Computed values

crystal & symmetry & method & result \\
\hline
YPd$_5$Si & P4/mmm & r²SCAN & N(E) within ~0.2 eV of E$_F$ 0.141 states/eV per atom \\
Sr$_2$LaNi & P4mm & LDA & N(E) within ~0.2 eV of E$_F$ 0.974 states/eV per atom; Fermi velocity averaged over the Fermi surface 2.465 10⁵ m/s \\
Li$_3$PTe$_4$ & I$\bar{4}$3m & LDA & N(E) within ~0.2 eV of E$_F$ 0.160 states/eV per atom \\
Mg$_3$La & Pm$\bar{3}$m & WC & N(E) within ~0.2 eV of E$_F$ 1.126 states/eV per atom; Fermi velocity averaged over the Fermi surface 3.214 10⁵ m/s \\